The neutral gallium vacancy (VGa) (site 2 of 3) in Ga3Al4As6Sb (Imm2, no. 44) (28-atom host supercell) was studied in HSE (remark: doubtful), where its net spin magnetic moment per cell equals 0.000 Bohr magnetons and its maximum local spin moment equals 0.001 Bohr magnetons.
The (1 0 0) face of MnPdP (P4/nmm, no. 129) (5.4 Å slab) was studied in PET-OMat-S (machine-learned potential), where its surface energy per unit area equals 1.32 J/m^2.
Within HSE, the neutral palladium vacancy (VPd) (site 2 of 5) in ordered Zr0.25Ti0.75Pd3 (P4/mmm, no. 123) (32-atom host supercell) is found to have a density of states N(E) averaged over approximately EF ± 0.4 eV of 0.530 states/eV per atom.
Sr3Ag2 (R-3, no. 148) was studied in r²SCAN, where its density of states N(E) averaged over approximately EF ± 0.4 eV equals 0.714 states/eV per atom.
Within r²SCAN+D3(BJ)-ATM, the (11-20) face of ordered Rb0.5K2.5P (P3m1, no. 156) (5.7 Å slab) is found to have an IP of 1.81 eV.
Within HSE, Y5GeTe4 (I4/m, no. 87) is found to have a density of states N(E) averaged over approximately EF ± 0.2 eV of 0.440 states/eV per atom.
Within HSE, neutral antisite tin on the aluminum sublattice (SnAl) in La3CoAl3Sn2 (P31m, no. 157) (27-atom host supercell) is found to have a density of states N(E) averaged over approximately EF ± 0.4 eV of 0.307 states/eV per atom, a spin polarization around the Fermi energy of 20.78 %, a net spin magnetic moment per cell of 4.346 Bohr magnetons and a maximum local spin moment of 1.812 Bohr magnetons.
Within HSE, a neutral Se vacancy in SrCaSSe (R3m) (28-atom cell) is found to have a calculated widest band gap in the vicinity of the Fermi level of 2.310 eV and a calculated energy gap between occupied and unoccupied states of 0.710 eV.
CaLa3Rh4Sn8 (Cm, no. 8) was studied in GGA-PBEsol, where its ΔHf equals -0.78 eV/atom.
La5Ag4Sn (P4/mmm, no. 123) was studied in GGA-PBEsol, where its density of states N(E) averaged over approximately EF ± 0.2 eV equals 1.046 states/eV per atom.
Pt substituting for Pd in Hf4PdGa (P4/mcc) (1 in 4) was studied in r²SCAN+SOC, where its density of states N(E) averaged over approximately EF ± 0.4 eV equals 0.982 states/eV per atom.
The (100) surface of BaPtZn3 (I4mm) (8.8 Å film) was studied in HSE (remark: doubtful: it includes the strain energy of another functional's geometry), where its surface energy per unit area equals 0.47 J/m^2.
The (1 0 0) face of CaPtH4 (Immm, no. 71) (9.6 Å slab) was studied in DFT-LDA (remark: doubtful: it includes the strain energy of another functional's geometry), where its surface energy per unit area equals 0.75 J/m^2.
The (1 1 0) face of Mg5ZnO6 (P-4m2, no. 115) (7.9 Å slab) was studied in HSE, where its IP equals 5.99 eV.
Ti2TaGe6 (C222, no. 21) was studied in GGA-PBEsol, where its incompressibility equals 141 GPa.
The (10-10) face of Y3NiIn2Ga3 (P-62m, no. 189) (6.1 Å slab) was studied in BEEF-vdW, where its work function Φ equals 3.68 eV.
Within r²SCAN, Ga14PbAs12Sb3 (Cm) is found to have a calculated energy gap between occupied and unoccupied states of 0.000 eV.
Ho2SbO2 (I4/mmm, no. 139) was studied in mBEEF, where its density of states N(E) averaged over approximately EF ± 0.2 eV equals 1.194 states/eV per atom, its spin polarization around the Fermi energy equals -89.92 % and its maximum local spin moment equals 3.792 Bohr magnetons.
Within GGA-PBEsol, substitutional bromine on the chlorine site (BrCl) in RbRuCl6 (R-3m, no. 166) (1 of 24 replaced) is found to have a net spin magnetic moment per cell of 0.000 Bohr magnetons and a maximum local spin moment of 1.644 Bohr magnetons.
The (11-20) face of BaNiF6 (barium hexafluoronickelate(IV)) (R-3m, no. 166) (7.3 Å slab) was studied in HISS+SOC, where its calculated minimum direct band gap equals 5.119 eV.
Within HISS, the (1 0 0) face of ordered Mg0.4Cd0.2Zn0.4Se (I-4m2, no. 119) (8.2 Å slab) is found to have an IP of 6.70 eV.
Within GGA-PBEsol, the neutral magnesium vacancy (VMg) (9-fold site) in SrMg5Zn2 (Immm, no. 71) (24-atom cell, μi = μi(pure element)) is found to have a formation enthalpy of 1.16 eV.
The neutral molybdenum vacancy (Vac_Mo) in V2Mo (Fd-3m, no. 227) (24-atom host supercell) was studied in MS1, where its density of states N(E) averaged over approximately EF ± 0.4 eV equals 1.059 states/eV per atom.
Within GAM, the (110) surface of YPtGa4 (Cmcm) (12.2 Å film) is found to have a work function Φ of 3.64 eV.
Neutral interstitial hydrogen (H_i) in VRuCoSi3 (R3m, no. 160) (24-atom host supercell) was studied in r²SCAN+SOC, where its density of states N(E) averaged over approximately EF ± 0.4 eV equals 0.491 states/eV per atom.
Within GGA-PBEsol, the (10-10) face of MgZn5Se4Te2 (P31m, no. 157) (12.4 Å slab) is found to have an electron affinity (EA) of 3.70 eV.
P substituting for O in K2H6PbO6 (R-3) (1 in 24) was studied in GGA-PBEsol, where its ΔE_sub equals 5.27 eV.
Within HSE, neutral antisite chromium on the nickel sublattice (CrNi) in Cr2NiB2 (P4/mbm, no. 127) (40-atom host supercell) is found to have a density of states N(E) averaged over approximately EF ± 0.4 eV of 0.434 states/eV per atom.
Ta substituting for Ti in Pb2ZrTiO6 (R3m) (1 in 4) was studied in PET-MAD-S 1.6+D3(BJ) (machine-learned potential), where its ΔE_sub equals 0.50 eV.
The (001) surface of B-Ta2O5 (C2/c) (10.7 Å film) was studied in HSE, where its IP equals 8.93 eV.
Substitutional magnesium on the silicon site (MgSi) (9-fold site) in Nb5Si3 (pentaniobium trisilicide) (Fmmm, no. 69) (1 of 12 replaced) was studied in GGA-PBEsol, where its density of states N(E) averaged over approximately EF ± 0.4 eV equals 0.401 states/eV per atom.
Se substituting for Nb in ilmenite-type LiNbO3 (R-3) (1 in 8) was studied in PET-OMat-S (machine-learned potential), where its ΔE_sub equals 7.39 eV.